We ran DFT (LDA) on Fe2P-type Pt2Ge and found that its near-Fermi-level density of states (DOS, window half-width ≈ 0.4 eV) is 0.257 states/eV per atom.

When Cl substituting for Se (next to 3 Mg and 3 Sc) in MgScSe2 (P-3m1) (1 in 18) is calculated with r²SCAN+D3(BJ)-ATM+SOC, the near-Fermi-level density of states (DOS, window half-width ≈ 0.4 eV) is 0.390 states/eV per atom.

When Nb5MoSn2 (P-4m2) is calculated with BEEF-vdW, the near-Fermi-level density of states (DOS, window half-width ≈ 0.4 eV) is 1.038 states/eV per atom.

We ran DFT-r2SCAN on Sn substituting for Sb in AuSb (R-3m) (1 in 14) and found that its near-Fermi-level density of states (DOS, window half-width ≈ 0.4 eV) is 0.425 states/eV per atom.

We ran DFT-HSE06 on a neutral Au-on-Mg antisite (11-fold site) in Mg4Au2Zn (R-3m) (28-atom cell) and found that its near-Fermi-level density of states (DOS, window half-width ≈ 0.4 eV) is 0.274 states/eV per atom.

We ran HSEsol on La2RhBi4 (P-4m2) and found that its near-Fermi-level density of states (DOS, window half-width ≈ 0.4 eV) is 0.562 states/eV per atom.

When Ca2Pd7GaP3 (I-4m2) is calculated with TM, the near-Fermi-level density of states (DOS, window half-width ≈ 0.4 eV) is 0.410 states/eV per atom.

We ran DFT-PBEsol on Sc substituting for Yb in Yb3PbO (Pm-3m) (8.33% Sc) (remark: doubtful: the average over energy may be far from the value at the Fermi level itself, and can even change the other way) and found that its near-Fermi-level density of states (DOS, window half-width ≈ 0.4 eV) is 2.759 states/eV per atom.

When Fe incorporated on the Co sublattice in Ru2CoAl3 (I4/mmm) (25% Fe) is calculated with mBEEF (remark: doubtful), the near-Fermi-level density of states (DOS, window half-width ≈ 0.4 eV) is 0.447 states/eV per atom.

When a neutral missing Sn atom (site 2 of 2) in GeSiCSn (Pm) (32-atom cell) is calculated with DFT-HSE06 (remark: doubtful: the run may have ended in a false, metastable or unconverged electronic or spin state), the near-Fermi-level density of states (DOS, window half-width ≈ 0.4 eV) is 0.192 states/eV per atom.

We ran DFT (LDA) on Sn incorporated on the Ge sublattice in ZnGeAs2 (zinc germanium arsenide) (P-4m2) (1 in 8) and found that its near-Fermi-level density of states (DOS, window half-width ≈ 0.4 eV) is 0.085 states/eV per atom.

We ran DFT-r2SCAN on CoCuAu2In2 (C2/m) and found that its near-Fermi-level density of states (DOS, window half-width ≈ 0.4 eV) is 0.405 states/eV per atom and its mixing energy relative to CuAuIn and CoAuIn in the Imma structure is 10.55 meV per atom.